Computed values

Compound	System	Theory	Remark	Result
a C vacancy near the interface of SiO2 on 4H-SiC(11-20)	0.8 Å into the 4H-SiC from interface 2, at a site bonded to 1 O + 3 Si	HSE06 hybrid DFT	one site in one model; one charge is only metastable; the defect moves or rebonds away from this site; includes a wider rearrangement of the stack; this method missed its lab check	transition level above valence band of amorphous SiO2 (0/-2) 5.85 eV; transition level below conduction band of amorphous SiO2 (0/-2) 1.62 eV
Nb on Hf's site near the interface of monoclinic HfO2(001) on amorphous SiO2	depth 1.0 Å into m-HfO<sub>2</sub> measured from interface 2, 7 O neighbours	HSE06 hybrid DFT	one site in one model; this method missed its lab check	transition level above valence band of amorphous SiO2 (0/-1) 5.74 eV; transition level below conduction band of amorphous SiO2 (0/-1) 1.74 eV